Calculated properties

We ran PBEsol on BaAg$_2$O$_2$ in I4$_1$/amd and found that its CBM effective mass is 0.98 mₑ.
When unstrained AgCl (Fm-3m) is measured, the electron mass is 0.43 m_e (polaron mass, cyclotron resonance). We ran GFN1-xTB (tight binding) on rock-salt silver(I) chloride in Fm-3m (sheared by +3% between the [001] and [110] axes) and found that its CBM effective mass is 0.74 mₑ.
When Cd$_2$HgZnS$_4$ in P3m1 (ordered P3m1 structure with 30% unlike-atom pairs) is calculated with PBE+D3, the CBM effective mass is 0.09 mₑ.
When Ga$_2$AlN$_3$ in P3m1 (-3% axial strain along [11-20] at fixed cross-section) is calculated with PBEsol, the CBM effective mass is 0.24 mₑ.
When Cd3F2Br4 in I4/mmm is calculated with PBE, the CBM effective mass is 0.27 mₑ.
We ran PBE on IrNbS in Pmn2$_1$ and found that its CBM effective mass is 0.62 mₑ.
When alpha-zinc orthovanadate is calculated with mBJ (remark: doubtful), the CBM effective mass is 4.26 mₑ.
We ran LDA on YGa$_2$AlN$_4$ in Pm and found that its CBM effective mass is 0.23 mₑ.